Computed values

DFT-r2SCAN predicts that Mg2Co5NiC2 (P4/mmm) has a volume of 11 Å³ per atom. DFT-PBE predicts that Y2TlF7 (P21/m) has a volume of 15 Å³ per atom. DFT-r2SCAN gives Li7AsF4 (P4/mmm) a volume of 11 Å³ per atom. DFT-r2SCAN predicts that GaMoTi (P63/mmc) (spin polarization neglected) has a volume of 15 Å³ per atom. DFT-r2SCAN gives CaZn (Pm-3m) a volume of 24 Å³ per atom. r2SCAN+rVV10 gives La8I7 (P-6m2) a volume of 34 Å³ per atom. r2SCAN+U gives MoInF4 (I41md) a volume of 17 Å³ per atom. r2SCAN+U predicts that OsCr2O6 (P42/mnm) has a volume of 10 Å³ per atom. DFT-r2SCAN predicts that FeKTe2 (I-4m2) has a volume of 32 Å³ per atom. DFT-r2SCAN predicts that Ta2GdB6 (P63/mmc) has a volume of 10 Å³ per atom. DFT-HSE06 predicts that Bi3SnMg5Li3 (R3m) has a volume of 26 Å³ per atom. DFT-PBE predicts that Rh2KS2 (I4/mmm) has a volume of 20 Å³ per atom.